{"compound": "NbHf4ScSi4", "space_group": "Pm", "system": "(1 0 -1)-oriented surface", "method": "r2SCAN meta-GGA", "specific surface energy [J/m2]": 2.3}
{"compound": "BaO3", "space_group": "Aea2", "system": "(0 1 0)-oriented surface", "method": "r2SCAN meta-GGA", "specific surface energy [J/m2]": 0.4}
{"compound": "27R-SiC", "system": "(0001)-oriented surface", "method": "r2SCAN+rVV10", "remark": "may be polar", "specific surface energy [J/m2]": 4.5, "measured": "SiC (hexagonal, P63mc): mean surface energy = 3 J/m²"}
{"compound": "Y2BC2", "space_group": "I4/mmm", "system": "(1 0 3)-oriented surface", "method": "r2SCAN meta-GGA", "specific surface energy [J/m2]": 1.7}
{"compound": "K4Sr(CN2)3", "space_group": "Im-3m", "system": "(211) surface", "method": "r2SCAN+rVV10", "remark": "may be polar", "specific surface energy [J/m2]": 0.9}
{"compound": "KUO3", "space_group": "Pm-3m", "system": "(210) surface", "method": "r2SCAN meta-GGA", "specific surface energy [J/m2]": 1.1}
{"compound": "Ti2Sr2BaO7", "space_group": "I4/mmm", "system": "(1 1 0)-oriented surface", "method": "r2SCAN meta-GGA", "specific surface energy [J/m2]": 1.1}
{"compound": "Sc2TeSe2", "space_group": "Immm", "system": "(0 1 0)-oriented surface", "method": "r2SCAN meta-GGA", "specific surface energy [J/m2]": 0.3}
{"compound": "TiPt8", "space_group": "I4/mmm", "system": "(411) surface", "method": "r2SCAN meta-GGA", "specific surface energy [J/m2]": 2.0}
{"compound": "Au3Pd2", "space_group": "Cmcm", "system": "(5 1 0)-oriented surface", "method": "r2SCAN meta-GGA", "specific surface energy [J/m2]": 1.2}
{"compound": "Sc2Ti2O7", "space_group": "C2/m", "system": "(111) surface", "method": "r2SCAN meta-GGA", "specific surface energy [J/m2]": 1.0}
{"compound": "Ru5Zr2Si3", "space_group": "R-3m", "system": "(11-23)-oriented surface", "method": "r2SCAN meta-GGA", "specific surface energy [J/m2]": 2.3}